Computed values

orthorhombic sodium tetrafluoroaluminate (space group #63) | r2SCAN | clamped-ion permittivity ε$_{∞}$ computed with the r2SCAN functional: 1.83
orthorhombic Al$_{2}$YLaO$_{6}$ (space group #26) | r2SCAN | clamped-ion permittivity ε$_{∞}$ computed with the r2SCAN functional: 4.11
monoclinic AlPbF$_{5}$ (space group #15) | r2SCAN | clamped-ion permittivity ε$_{∞}$ computed with the r2SCAN functional: 2.58
monoclinic BiBrCl$_{6}$ (space group #5) | r2SCAN | clamped-ion permittivity ε$_{∞}$ computed with the r2SCAN functional: 3.78
monoclinic AlHgF$_{5}$ (space group #15) | r2SCAN | clamped-ion permittivity ε$_{∞}$ computed with the r2SCAN functional: 2.37
orthorhombic NaVO$_{4}$H$_{2}$ (space group #62) | r2SCAN | clamped-ion permittivity ε$_{∞}$ computed with the r2SCAN functional: 2.51
rhombohedral barium zirconium borate (space group #148) | r2SCAN | clamped-ion permittivity ε$_{∞}$ computed with the r2SCAN functional: 3.27
rhombohedral strontium hexafluorotitanate (space group #166) | r2SCAN | clamped-ion permittivity ε$_{∞}$ computed with the r2SCAN functional: 2.52
trigonal magnesium monoiodide (space group #164) | r2SCAN | clamped-ion permittivity ε$_{∞}$ computed with the r2SCAN functional: 5.44
rhombohedral indium(III) hydroxide (space group #148) | r2SCAN | clamped-ion permittivity ε$_{∞}$ computed with the r2SCAN functional: 3.01
tetragonal Pb$_{2}$TlO$_{2}$Br (space group #129) | r2SCAN | clamped-ion permittivity ε$_{∞}$ computed with the r2SCAN functional: 6.76
triclinic NaSbAsF$_{7}$ (space group #1) | r2SCAN | clamped-ion permittivity ε$_{∞}$ computed with the r2SCAN functional: 2.31
PbFCl-type zirconium oxysulfide | r2SCAN | clamped-ion permittivity ε$_{∞}$ computed with the r2SCAN functional: 9.22
cubic TiAlCsO$_{4}$ (space group #216) | r2SCAN | clamped-ion permittivity ε$_{∞}$ computed with the r2SCAN functional: 2.74
hexagonal ScCsO$_{2}$ (space group #194) | r2SCAN | clamped-ion permittivity ε$_{∞}$ computed with the r2SCAN functional: 4.23
CaFe2O4-type HfScNaO$_{4}$ | r2SCAN | clamped-ion permittivity ε$_{∞}$ computed with the r2SCAN functional: 3.83
triclinic PbBiO$_{5}$P (space group #2) | r2SCAN | clamped-ion permittivity ε$_{∞}$ computed with the r2SCAN functional: 4.06
monoclinic Li$_{3}$Cs$_{4}$F$_{7}$ (space group #5) | r2SCAN | clamped-ion permittivity ε$_{∞}$ computed with the r2SCAN functional: 2.14
tetragonal Zn$_{6}$S$_{5}$ (space group #119) | r2SCAN | clamped-ion permittivity ε$_{∞}$ computed with the r2SCAN functional: 5.61
monoclinic ZnCu$_{2}$GeO$_{4}$ (space group #13) | r2SCAN | clamped-ion permittivity ε$_{∞}$ computed with the r2SCAN functional: 5.53
Ruddlesden–Popper PbCs$_{2}$Br$_{4}$ | r2SCAN | clamped-ion permittivity ε$_{∞}$ computed with the r2SCAN functional: 3.31
Ca2ScNbO6 (space group P21/c) | r2SCAN | clamped-ion permittivity ε$_{∞}$ computed with the r2SCAN functional: 4.54
GaRhCl6 (space group Fdd2) | r2SCAN | clamped-ion permittivity ε$_{∞}$ computed with the r2SCAN functional: 4.01
LiAgF6 (space group P-31c) | r2SCAN | clamped-ion permittivity ε$_{∞}$ computed with the r2SCAN functional: 2.96